DFT results

## anatase TiO2 in I41/amd
r2SCAN results
elastic shear modulus: 62 GPa
elastic modulus: 168 GPa
experiment: TiO2 (phase not stated): Young's modulus 287 GPa (single crystal); TiO2 (rutile, P42/mnm): shear modulus 108.1 GPa

## Na2NiO4Ti in P2/m, monoclinic
r2SCAN results
elastic shear modulus: 80 GPa
elastic modulus: 198 GPa